Computed values

AuAg2In [P3m1, trigonal], -2.4% biaxial strain in the (11-20) plane / GGA-PBE / lattice strain Δd/d_0 of the (11-20) planes: 4.314 %
Ti4HgPbC2 [P-6m2, hexagonal], +0.5% biaxial strain in the (11-20) plane / GGA-PBEsol / lattice strain Δd/d_0 of the (11-20) planes: -0.253 %